First-principles data

Au7Cu2 (space group P-62m, hexagonal), zinc dopant on a gold site (12-fold site), sublattice concentration 1/21 by MACE-MPA-0 (machine-learned potential) => substitution energy E_sub -0.5 eV
In2Ga2P3As (space group Amm2, orthorhombic) by MN12-SX => calculated widest gap in the density of states around E_F 1.109 eV, calculated E_gap (HOMO-LUMO) 1.109 eV
Ge3Te4 (space group R-3m, rhombohedral), 2D sheet, 1 layer thick by DFT-HSE06 (remark: doubtful) => electronic density of states near the Fermi level (within about 0.2 eV) 0.487 states/eV per atom
Ba3MnNb2O9 (space group P-3m1, trigonal), neutral vacant oxygen site (next to 1 Mn and 1 Nb), 30 atoms per supercell, pure elements as reference by DFT-HSE06 (remark: doubtful: it includes the strain energy of another functional's geometry) => defect formation enthalpy ΔH_f 6.2 eV
Y2O2BrI (space group P4mm), neutral Br vacancy, 48-atom cell, from the pure elements by PET-OMat-S+D3(BJ) (machine-learned potential) => defect formation enthalpy ΔH_f 3.6 eV
Sn3Ge3Si (space group Cm, monoclinic), neutral vacant silicon site (next to 1 Ge, 1 Si and 2 Sn), 42 atoms per supercell, pure elements as reference by PET-OMAD-S (machine-learned potential) (remark: doubtful: a label or description may not fit the structure that was computed) => defect formation enthalpy ΔH_f 1.1 eV
AgCr4MnSe8 (space group I-4m2, tetragonal) by DFT-r2SCAN => electronic density of states near the Fermi level (within about 0.4 eV) 0.263 states/eV per atom, spin polarisation of the electronic states near the Fermi level 68.15 %, maximum site-projected spin moment 4.297 μB
Li2AgAsSe3S (space group Cm, monoclinic) by DFT-PBEsol => S–neighbour distance averaged over the 4 closest atoms 2.364 Å, Se–neighbour distance averaged over the 4 closest atoms 2.494 Å